DFT results

Zr2TaRu5Si2 [P4/mbm], W at infinite dilution | DFT (r2SCAN) (remark: it replaces Ta) | solution enthalpy at the solid solubility limit: 0.61 eV | change in volume on solute incorporation: -1.4 Å³ per solute atom
D022 titanium trialuminide, Si at infinite dilution | DFT (r2SCAN) (remark: it replaces Al) | solution enthalpy at the solid solubility limit: -0.06 eV | change in volume on solute incorporation: -3.6 Å³ per solute atom
chromium gallium carbide [P63/mmc], Al at infinite dilution | DFT (r2SCAN) (remark: it replaces Ga) | solution enthalpy at the solid solubility limit: 0.15 eV | change in volume on solute incorporation: 0.0 Å³ per solute atom
Nb3GaC [Cmcm], dilute boron dopant on a carbon site | DFT (r2SCAN) | solution enthalpy at the solid solubility limit: 0.46 eV | change in volume on solute incorporation: 2.5 Å³ per solute atom